Calculated properties

NiCu3 (Pmmm), (110) surface, 8.3 Å film by PBE -> mean distance to the closest neighbouring atom 2.501 Å, extent of the slab's atomic coordinates along the surface normal 6.258 Å, minimum atomic pair distance r_min 2.460 Å
Sc2O3(0001) (R-3c, No. 167), 9.6 Å thick by revPBE (remark: doubtful: it includes the strain energy of another functional's geometry) -> surface formation energy 1.15 J/m^2
TiGeSb, (100)-oriented film, thickness ≈ 7 Å, Sn substituted for the outermost Sb by PBEsol -> calculated bandgap 0.00 eV
WHfS2Se2 (Pm, No. 6) by PBE+D3(BJ) -> cell volume per atom 20.2 A^3/atom
GaAl4As5 (Imm2), Ge substituting for As (next to 3 Al and 1 Ga), 20% Ge by LDA -> cell length a 3.951 Å, lattice constant b 20.05 Å, c 5.700 Å, average nearest-neighbor distance at the 4-coordinate dopant site 2.464 Å, volumetric strain based on volume per atom 0.723 %
In2AlPAs2 (Cm, No. 8) by r2SCAN -> calculated bandgap 1.13 eV
SnGeSi4O12 (C2, No. 5) by SevenNet-0 (machine-learned potential) -> arithmetic mean of the Voigt and Reuss shear moduli 29.22 GPa, Hill-averaged Young's modulus 66.66 GPa, maximum phonon frequency at Γ (simulation cell) 1084 cm^-1, energy of mixing ΔE_mix (reference states: GeSi2O6 and SnSi2O6, both in space group C2) 4.042 meV atom⁻¹, Poisson's ratio from the Hill-averaged bulk and shear moduli 0.141, aggregate compressional wave velocity V_P 4.678 km s⁻¹
ordered Al0.5Ga0.5N(11-20) (P3m1, No. 156), 7.9 Å thick by PBE0@PBE -> ionisation energy 6.99 eV
CoCu (R-3m), neutral Cu vacancy, 32-atom cell by PBE -> density of states within about 0.4 eV of the Fermi energy 0.976 states/eV per atom, spin polarization near the Fermi level -62.11 %, net spin magnetic moment per cell 24.26 Bohr magnetons, largest local spin magnetic moment μ_spin 1.566 Bohr magnetons
PbGe3Te4 (Cm, No. 8) by revPBE (remark: doubtful) -> electron effective mass m* 0.25 m_0
TiSiO4 (P321, No. 150), Ga substituting for Si, 1/6 substitution by r2SCAN+rVV10 -> net spin magnetic moment per cell 1 Bohr magnetons, largest local spin magnetic moment μ_spin 0.119 Bohr magnetons
ordered MoS0.5SeTe0.5 (P21/m, No. 11), nanosheet, 2 layers thick by PBE+D3(BJ) -> CBM depth below vacuum 4.01 eV
CsKAgSbCl6 (F-43m, No. 216) by PBE -> electron effective mass m* 0.35 m_0
rock-salt PbSe (Fm-3m), neutral Se vacancy, 32-atom cell by PBE0 -> largest local spin magnetic moment μ_spin 0.000 Bohr magnetons
MoMn (Cmmm, No. 65) by PBE -> total magnetic moment per atom 0.74 μ_B/atom
RuTi (Pm-3m, No. 221) by LDA -> density of states within about 0.2 eV of the Fermi energy 0.260 states/eV per atom, average band velocity magnitude at E_F 7.523 10⁵ m/s